Simulation summary

crystal & space group & system & theory & remark & lowest optical phonon at the zone centre (negative if imaginary) [cm⁻¹] \\
\hline
hexagonal TiGe & P$\bar{6}$m2 & - & HISS & - & -53.29 \\
hexagonal Mo$_2$GaC & P$\bar{6}$m2 & - & hybrid DFT (HSE06) & - & 120.1 \\
orthorhombic TaW$_3$ & Immm & +2% (001) biaxial strain, out-of-plane dimension fixed & DFT (r2SCAN) & - & 147.4 \\
Ba4Zn & I4/mmm & - & hybrid DFT (HSE06) & - & 23.91 \\
tetragonal MgSc$_2$Pd$_3$ & P4/mmm & 10 GPa & hybrid DFT (HSE06) & - & 94.31 \\
V5Pd & Cmmm & at 1.5 GPa & MEAM (force field) & doubtful: it relaxed to a cell whose proportions differ from the given one's by over 8% & 141.4 \\
rhombohedral Ge$_4$SnSSe$_4$ & R3m & +2.25% uniaxial deformation along [1$\bar{1}$00] & DFT-PBEsol & - & 48.96 \\
orthorhombic Ti$_2$CuAl & Pmmm & - & PET-OMAD-S (machine-learned potential) & - & 155.8 \\